Q: What does r2SCAN+rVV10 give for Li4In7AlGe4Sb4 (P2)?
A: The rigidity modulus is 31 GPa and the modulus of elasticity in tension is 77 GPa.

Q: What does PBEsol give for Pr₂AlGe₄ (#62)?
A: The rigidity modulus is 34 GPa and the modulus of elasticity in tension is 89 GPa.